Computed values

harmonic phonons (r2SCAN, with PBEsol's Born charges) run on monoclinic gadolinium magnesium platinum oxide Gd2MgPtO6 in P21/c, element: O finished: root-mean-square displacement of O along one axis at 0 K by r2SCAN = 0.0545 Å, root-mean-square displacement of O along one axis at 298 K by r2SCAN = 0.078 Å
harmonic phonons (r2SCAN, with PBEsol+U's Born charges) run on triclinic Mg3Mn5O4(BO3)4 in P1, element: O finished: root-mean-square displacement of O along one axis at 0 K by r2SCAN = 0.0549 Å, root-mean-square displacement of O along one axis at 298 K by r2SCAN = 0.079 Å